{"formula": "ZnNi5", "sg": "P-62m, no. 189", "xc": "PET-OMat-S (machine-learned potential)", "E_form [eV per atom]": -0.06}
{"formula": "ScRu2Co", "sg": "P4/mmm, no. 123", "xc": "DFT-HSE06", "remark": "doubtful: it includes the strain energy of another functional's geometry", "E_form [eV per atom]": -0.12}
{"formula": "TaIr2Al5", "sg": "I4/mmm, no. 139", "xc": "MS-PBEl", "E_form [eV per atom]": -0.61}
{"formula": "Ti2TaCr", "sg": "P4/mmm, no. 123", "xc": "MACE-MPA-0 (machine-learned potential)", "E_form [eV per atom]": 0.06}
{"formula": "C21H12OS2", "sg": "P2/c, no. 13", "xc": "r2SCAN+rVV10", "E_form [eV per atom]": -0.01}
{"formula": "V3GaC", "sg": "Cmcm, no. 63", "xc": "rSCAN", "remark": "doubtful: it includes the strain energy of another functional's geometry", "E_form [eV per atom]": -0.51}
{"formula": "CuGaSTe", "sg": "Cc", "xc": "LAK", "remark": "doubtful: it includes the strain energy of another functional's geometry", "E_form [eV per atom]": -0.55}
{"formula": "Sn2As2Te5", "sg": "P-3m1, no. 164", "xc": "rSCAN", "remark": "doubtful: it includes the strain energy of another functional's geometry", "E_form [eV per atom]": -0.08}
{"formula": "In2Ga2SeTe3", "sg": "Fmm2", "xc": "LAK", "remark": "doubtful: it includes the strain energy of another functional's geometry", "E_form [eV per atom]": -0.34}
{"formula": "GaSeO", "sg": "P1, no. 1", "xc": "rev-vdW-DF2", "E_form [eV per atom]": -1.09}
{"formula": "Fe7Co", "sg": "Fm-3m, no. 225", "xc": "DFT-PBEsol", "remark": "doubtful", "E_form [eV per atom]": 0.06}
{"formula": "LuTi3N4", "sg": "P63/mmc, no. 194", "xc": "DFT-PBEsol", "E_form [eV per atom]": -1.86}
{"formula": "WPt3", "sg": "Pm-3n, no. 223", "xc": "TPSS", "remark": "doubtful: it includes the strain energy of another functional's geometry", "E_form [eV per atom]": -0.10}
{"formula": "LuOH", "sg": "R-3m, no. 166", "xc": "MACE-MPA-0 (machine-learned potential)", "E_form [eV per atom]": -2.45}
{"formula": "HfV3C3Si", "sg": "R3m, no. 160", "xc": "MACE-MPA-0 (machine-learned potential)", "E_form [eV per atom]": -0.55}
{"formula": "RuGe", "sg": "Pnma", "xc": "PET-MAD-S 1.6 (machine-learned potential)", "E_form [eV per atom]": -0.23}
{"formula": "TaPtSe4", "sg": "P-3m1, no. 164", "case": "P-3m1 site ordering, fraction of unlike pairs = 50%", "xc": "MS-B86bl", "remark": "doubtful: it includes the strain energy of another functional's geometry", "E_form [eV per atom]": -0.42}
{"formula": "In6GaAs6Sb", "sg": "R3m, no. 160", "xc": "AM05", "remark": "doubtful: it includes the strain energy of another functional's geometry", "E_form [eV per atom]": -0.19}
{"formula": "Sc4Sb2GeP", "sg": "P-3m1, no. 164", "xc": "DFT-PBEsol", "E_form [eV per atom]": -1.04}
{"formula": "ReNb2S3Se3", "sg": "P3m1, no. 156", "xc": "r2SCAN+D3(BJ)", "E_form [eV per atom]": -0.78}
{"formula": "Co2Pt5Ir3Si5", "sg": "R3m, no. 160", "xc": "DFT-r2SCAN", "E_form [eV per atom]": -0.06}
{"formula": "Ba3TiAl2O9", "sg": "P-3m1, no. 164", "xc": "MACE-MPA-0 (machine-learned potential)", "E_form [eV per atom]": -2.84}
{"formula": "ordered Hg0.25Zn0.75Se", "sg": "P-4m2, no. 115", "xc": "DFT-r2SCAN", "E_form [eV per atom]": -0.70}
{"formula": "Sr2HgPAs", "sg": "Cmc21, no. 36", "xc": "SevenNet-0 (machine-learned potential)", "remark": "doubtful: it relaxed to a cell whose proportions differ from the given one's by over 8%", "E_form [eV per atom]": -0.85}
{"formula": "ZrP2O6Cl2", "sg": "P-3m1, no. 164", "xc": "DFT-r2SCAN", "remark": "doubtful: it includes the strain energy of another functional's geometry", "E_form [eV per atom]": -2.43}
{"formula": "Hg3ZnS2Se2", "sg": "Cmm2, no. 35", "xc": "DFT-PBEsol", "E_form [eV per atom]": -0.34}
{"formula": "La2RhCuB2N2", "sg": "P-4m2, no. 115", "xc": "DFT-PBEsol", "E_form [eV per atom]": -1.01}
{"formula": "LaAuSbBi", "sg": "Pmm2, no. 25", "xc": "DFT-PBEsol", "E_form [eV per atom]": -0.74}
{"formula": "TiNiAl3", "sg": "P3m1, no. 156", "xc": "SevenNet-l3i5 (machine-learned potential)", "E_form [eV per atom]": -0.36}
{"formula": "Rb2MgHgF6", "sg": "Fm-3m, no. 225", "xc": "DFT-PBEsol", "E_form [eV per atom]": -2.62}
{"formula": "B4N2PAs", "sg": "P3m1, no. 156", "xc": "MACE-MPA-0 (machine-learned potential)", "E_form [eV per atom]": -0.10}
{"formula": "CoAu6Al", "sg": "P4/mmm, no. 123", "xc": "DFT-r2SCAN", "remark": "not the ground state; doubtful", "E_form [eV per atom]": -0.03}